DFT results

* CdZn2S2Te [P3m1], neutral Cd vacancy, 24-atom cell, from the pure elements: r²SCAN (remark: doubtful) ΔEf 3.25 eV
* K₂H₂Co₃V₂O₁₀ [C2/m], F at the O position (F_O) (site 4 of 4), 1 in 20: GGA-PBEsol lattice constant a 14.98 Å, length of lattice vector b 5.838 Å, unit cell dimension c 5.188 Å, average distance from the impurity site to its closest neighbour 1.841 Å, change in cell volume per atom 1.211 %
* LaPdGa [P-62m], (10-10) face, 18.6 Å film: r2SCAN+rVV10+SOC workfunction 2.52 eV
* SrCa₃MgZn₃ [Fmmm]: r²SCAN E_f -0.15 eV per atom
* Sn₂HgO₂Cl₂ [C2/m]: r²SCAN Debye temperature from elastic constants 148.5 K
* Sc₂AgGa₂ [P4/mbm], neutral Sc vacancy (VSc), 30-atom cell, from the pure elements: MS0 (remark: doubtful: it includes the strain energy of another functional's geometry) ΔEf 3.25 eV
* MnCl₄ [C2/c]: r²SCAN highest spin magnetic moment among all atomic sites 2.827 μ_B
* Ag₂HgGeS₂Se₂ [Fmm2], Bi at the Se position (BiSe), 1 in 8: HSE (remark: doubtful: it includes the strain energy of another functional's geometry) substitutional energy 1.77 eV
* CaMnIn₄S₈ [R3m], Ti at the In position (TiIn) (4-fold site), 1 in 8: GGA-PBEsol (remark: not the ground state) substitutional energy -0.92 eV
* Ga₇Te₁₀ [R32], Li at the Ga position (LiGa) (site 2 of 3), 1 in 14: r2SCAN+SOC (remark: doubtful: it includes the strain energy of another functional's geometry) substitutional energy -0.75 eV
* Cs₂KIrO₆ [Fm-3m], S at the O position (SO), 1 in 24: SevenNet-l3i5 (machine-learned potential) substitutional energy 0.70 eV
* Al4P3As [P3m1], (11-20) surface, 3.9 Å film: r²SCAN electron affinity (EA) 3.62 eV
* CuAlTe2 [I-42d], Ta substituting for Al, 1 in 8: LDA (remark: doubtful: it includes the strain energy of another functional's geometry) substitutional energy 3.02 eV
* NiAs-type SnCu [P63/mmc]: HSE calculated energy gap 0.00 eV
* Sc₃Ir₂Co [Cmmm], (010) face, 13.4 Å film: r²SCAN calculated energy gap 0.00 eV
* TaNbC [P3m1], vanadium at the Nb position, 25% V: r²SCAN lattice constant a 3.096 Å, unit cell dimension c 4.919 Å, average distance from the dopant site to its 3 nearest neighbors 2.095 Å, change in cell volume per atom -2.638 %